Computed values

1. InGaZnO₄ in the amorphous state, O atom (bonded to 3 In and 1 Ga; 2.75 Å from the defect) at an O vacancy holding one H (charge -1; as H on metal; the missing O was bonded to 3 In and 1 Ga; nearest metals In at 2.1 Å, In at 2.3 Å, Ga at 2.4 Å, In at 2.6 Å and Ga at 3.7 Å): r2SCAN meta-GGA (remark: such values missed their lab check; a learned potential made the glass; metals trap two of the electrons, and in HSE06 such forms are almost never as stable as charge +1) NQCC C_Q for ¹⁷O -2.65 MHz, EFG tensor asymmetry 0.62